- WMo [P4/nmm], (100) surface, 11.1 Å film: optB86b-vdW work function 4.79 eV